Calculated properties

Calculations on FeCoNi3 (100) [No. 107] (t_film = 3.7 Å) with HSE06 (remark: doubtful: it includes the strain energy of another functional's geometry) yield a surface formation energy of 1.85 J/m².

Calculations on Ti2Cr2C3 (110) [No. 12] (t_film = 11.3 Å) with LDA (remark: doubtful: it includes the strain energy of another functional's geometry) yield a surface formation energy of 3.40 J/m².